r²SCAN gives RbAu in P42/mmc (remark: the magnetic order is undecided) a site magnetic moment (max.) of 0.01 μ_B, a saturation magnetisation μ_0M_s of 0.01 T and an unsigned degree of spin polarisation at EF of 17 %. GGA-PBEsol predicts that SrGaGe in P3m1 has a logarithmically averaged phonon energy ħω_log of 6.2 meV, a clean-limit London penetration depth of 75 nm, an intrinsic coherence length ξ0 of 38 nm, a Fermi-surface variation of the superconducting energy gap Δ of 35 % and a product λ⟨ω²⟩ of EPC constant and mean square phonon frequency of 112 meV². r²SCAN gives tetragonal LiYS2 in I41/amd a formation energy from the elements of -2.12 eV atom⁻¹. Boltzmann equation in PET-MAD (on a structure that the potential relaxed and DFT didn't) gives monoclinic MgSnP2O8 in C2/m (temperature: 300) a phonon mean free path at 50% cumulative lattice thermal conductivity at 300 K (BTE, machine-learning potential) of 21.4 nm. PBE with spin-orbit coupling predicts that rhombohedral TlIrBr6 in R-3 has a band-gap energy from DFT-PBE with SOC of 0.00 eV. r2SCAN+rVV10 gives CaPdH2 in P4/mmm a formation energy from the elements of -0.62 eV atom⁻¹. r2SCAN+rVV10 gives Na2AgNbSe4 in C2 an average volume per atom of 23.7 Å³/atom. r2SCAN+D4 predicts that GaNbCl6 in R-3 has a computed energy gap of 2.30 eV. r²SCAN gives tetragonal PtCu2Zn in P4/mmm a ρ_calc of 12.50 g/cc, a decomposition energy ΔEd (compound minus competing phases) of -17 meV/atom, an atomization energy per atom of 4.07 eV atom⁻¹ and a DOS at the Fermi level of 0.19 per eV per atom. rev-vdW-DF2 gives tetragonal CsHI2 in I4/mcm a ρ_calc of 3.95 g/cc and a decomposition energy ΔEd (compound minus competing phases) of 40 meV/atom. r²SCAN gives monoclinic Pb2BrF3 in C2/m a highest zone-centre vibrational wavenumber excluding the longitudinal-optical (LO) shift of 387 1/cm, a Raman scattering efficiency of the strongest peak in the 120–400 cm⁻¹ range of 36.5 10⁻⁹ per cm and steradian, a total Raman scattering efficiency in the 120–400 cm⁻¹ range (excluding LO modes) of 151.5 10⁻⁹ per cm and steradian and an area of the dominant Raman band in the 120–400 cm⁻¹ window normalised to the whole-spectrum area of 7 %. r2SCAN+rVV10 gives CuTe2I in P21/c a formation energy from the elements of -0.14 eV atom⁻¹.